Computed values

We ran HSEsol on monoclinic La₂AgSi₂ [C2/m, no. 12] and found that its density of states within about 0.4 eV of the Fermi energy is 0.484 states/eV per atom.

We ran OFR2 on Cd substituting for Al (14-fold site) in PtNi2Al3 [P4/mmm] (1 in 12) and found that its density of states within about 0.4 eV of the Fermi energy is 0.421 states/eV per atom.

We ran DFT (r2SCAN) on cubic Fe₇InN₂ [Fm-3m, no. 225] and found that its density of states within about 0.4 eV of the Fermi energy is 0.663 states/eV per atom, its electron spin polarization in an energy window around E_F is -75.04 %, its polycrystalline shear modulus in the Voigt-Reuss-Hill approximation is 79.93 GPa, its E_VRH is 210.5 GPa, its elastic stiffness constant C11 is 321.1 GPa and its elastic stiffness constant C12 is 126.8 GPa.

When ScPt6Zn [P4/mmm] is calculated with vdW-DF-C09, the density of states within about 0.4 eV of the Fermi energy is 0.698 states/eV per atom.

When a Bi substitutional on Si (6-fold site) in hexagonal Pt₂Si₃ [P6₃/mmc, no. 194] (doped with 16.7% bismuth) is calculated with LDA (VWN), the density of states within about 0.4 eV of the Fermi energy is 0.381 states/eV per atom.

We ran DFT (PBEsol) on a Br substitutional on P (4-fold site) in orthorhombic molybdenum diphosphide [Cmc2₁, no. 36] (1 out of 24) and found that its density of states within about 0.4 eV of the Fermi energy is 0.223 states/eV per atom.

When trigonal Hf₆PtTe₂ [P31m, no. 157] is calculated with DFT (r2SCAN), the density of states within about 0.4 eV of the Fermi energy is 0.535 states/eV per atom.

We ran v2-sregTM on orthorhombic V₃RuRh₄ [Amm2, no. 38] (remark: doubtful: a missing or small moment may come from starting with too little spin, or none) and found that its density of states within about 0.4 eV of the Fermi energy is 1.012 states/eV per atom.

When rhombohedral Hf₄Zr₂TiN₇ [R3m, no. 160] is calculated with DFT (PBEsol), the density of states within about 0.4 eV of the Fermi energy is 0.330 states/eV per atom, the polycrystalline shear modulus in the Voigt-Reuss-Hill approximation is 164.2 GPa, the E_VRH is 411.2 GPa, the elastic stiffness constant C11 is 481.2 GPa, the elastic stiffness constant C12 is 156.5 GPa and the elastic stiffness constant C13 is 193.2 GPa.

We ran hybrid DFT (HSE06) on tetragonal SrNiGe₃ [I4mm, no. 107] and found that its density of states within about 0.4 eV of the Fermi energy is 0.274 states/eV per atom.

We ran DFT (r2SCAN) on a neutral missing Ir atom (8-fold site) in tetragonal Y₅Ir₄In [P4/mmm, no. 123] (supercell size: 40 atoms) and found that its density of states within about 0.4 eV of the Fermi energy is 0.472 states/eV per atom.

We ran hybrid DFT (HSE06) on triclinic Pd₈As₂P [P-1, no. 2] and found that its density of states within about 0.4 eV of the Fermi energy is 0.251 states/eV per atom.